An In-on-Zn antisite defect in IGZO [P2/m] (Ga and Zn ordered in rows, charge +1, atom: In with 5 O at 2.05 to 2.25 Å, part of the defect) was studied in HSE06 ΔSCF on r2SCAN geometries (remark: such values missed their lab check, which had only other elements), where its ΔE<sub>B</sub>(In 3d) relative to the perfect-crystal In site average equals 0.74 eV.